formula; symmetry; method; remark; E_mix (ref. FeGaAl and FeZnAl, both I4mm) [meV atom⁻¹]
Al2GaZnFe2; No. 38; DFT-PBEsol; -; 6.504
Al4Ga3ZnFe4; No. 44; DFT (LDA); doubtful: it includes the strain energy of another functional's geometry; 4.958